Calculated properties

Magnéli phase W10O29 was studied in MS2, where its formation energy equals -2.13 eV per atom. Experimentally, it has a formation enthalpy of -16200 kJ/mol for W20O58, or -2.15 eV/atom (monoclinic).